Computed values

compound	system	theory	remark	¹³C hyperfine A-tensor eigenvalue closest to zero [MHz]	¹³C hyperfine principal value A2 (intermediate in magnitude) [MHz]	largest-magnitude principal value of the ¹³C hyperfine tensor [MHz]	core contribution to A_iso(¹³C) [MHz]
cubic diamond (C)	(B_C + Al_C) complex, charge +1, spin 1/2, about Cs symmetry, nucleus: C with 4 C at 1.53 to 1.54 Å, 2.37 Å from the atom with the most spin, mean of 2 alike	HSE06 hybrid DFT	probably depends on the cell's size	5.36	5.50	20.8	-5.34